1. HfTi2O3 (P-62m, hexagonal): r2SCAN meta-GGA ΔH_f -2.78 eV atom⁻¹
2. Ru7As (P-6m2, hexagonal): r2SCAN meta-GGA magnetization M 0.00 Bohr magnetons per atom
3. Sr3La2Br12 (P-3), temperature: 300: Boltzmann equation in PET-MAD, on a structure that the potential relaxed and DFT didn't mean lattice thermal conductivity κ_L at 300 K (BTE, machine learning potential) 0.85 W/m-K, maximum directional lattice thermal conductivity κ_lat at T = 300 K (BTE with MLIP force constants) 0.89 W/m-K, lattice contribution to the thermal conductivity at 300 K, minimized over direction (Boltzmann equation, ML interatomic potential) 0.82 W/m-K, κ_L,max/κ_L,min at 300 K (MLIP, BTE) 1.08, MLIP-BTE average κ_lat at 300 K with no isotope scattering 0.85 W/m-K, MLIP-predicted mean relative line width of the phonon modes at 300 K from the Peierls-Boltzmann equation 3.9 %
4. PaGeS (P4/nmm, tetragonal): r2SCAN meta-GGA (remark: the magnetic order is undecided) magnetization M 0.00 Bohr magnetons per atom
5. K2HgSn (Cmcm): r2SCAN+rVV10 theoretical min. direct gap 0.38 eV
6. BaCuInS3 (Cmcm, orthorhombic): r2SCAN with independent particles and HSE06's gap, where absorption reaches 1 per μm E(α = 1 μm⁻¹) 1.58 eV
7. LiSrSnGe (Cmcm, orthorhombic), pair: Ge Sn: PET-MAD, in a cluster expansion on structures that the potential relaxed and DFT didn't (remark: or higher) temperature for complete loss of chemical long-range order from an MLIP cluster expansion (CE) 4000 K
8. BaPdBr6 (R-3, rhombohedral): rev-vdW-DF2 volume per atom 28.9 Å^3/atom
9. CaMgAsI (P-3m1, trigonal), temperature: 300, carriers: holes, doping: 19: derived from HSE06+D3 and from r2SCAN's bands with HSE06+D3's correction to the gap (with spin-orbit coupling) theoretical electronic band gap E_g with SOC included 2.35 eV
10. Sn2P2Se6 (P21/c): HSE06 hybrid DFT theoretical bandgap energy 1.71 eV [observed: band gap 1.73 eV (single crystal)]
11. MgCuAl (Pnma, orthorhombic), wavelength: 633, thickness: 10: r2SCAN meta-GGA mean absorption cross section per unit volume of a small sphere in water at wavelengths from 700 to 1350 nm 2.7 μm² per μm³, average interband ε_2 from 800 to 2500 nm 57.3
12. RaAc3 (Pm-3m, cubic): DFT (PBEsol) ΔH_f 0.11 eV atom⁻¹
13. SrAu (Pm-3m): DFT (PBEsol) density 8.91 g/cm^3, DOS at the Fermi level 0.68 per eV per atom
14. CaBr2 (P-3m1): r2SCAN+rVV10 theoretical bandgap energy 4.93 eV
15. LiZn2ScO4 (R-3m, rhombohedral): HSE06 hybrid DFT ΔH_f -2.29 eV atom⁻¹
16. Ra3Pb2Se2 (R-3m, rhombohedral): r2SCAN+rVV10 ΔH_f -1.52 eV atom⁻¹